Crystal  Space group  Theory  Bulk modulus [GPa]
La2ScPt4Zn3  P-4m2  DFT-r2SCAN  113
ErMgSn  I4/mmm, no. 139  DFT-r2SCAN  64
ordered YTaGe0.5Si0.5  P4mm, no. 99  DFT-r2SCAN  112
WRh2Pd  Pmmn, no. 59  DFT-r2SCAN  288